DFT results

SevenNet-l3i5 (machine-learned potential) gives AuPt4Sn (space group P2_1/m, monoclinic) a VRH shear modulus G of 34.32 GPa, an aggregate Young's modulus Y (VRH) of 97.01 GPa, a Poisson's ratio (Voigt–Reuss–Hill average) of 0.414, an isotropic aggregate VP of 3.595 km s⁻¹, a speed of sound (shear waves, polycrystal) of 1.380 km s⁻¹ and a Debye temperature from elastic constants of 181.8 K. PET-MAD-S 1.6+D3(BJ) (machine-learned potential) predicts that Mo3S2Se8W2 (space group Cm, monoclinic) has a VRH shear modulus G of 29.59 GPa, an aggregate Young's modulus Y (VRH) of 72.00 GPa and a Poisson's ratio (Voigt–Reuss–Hill average) of 0.216.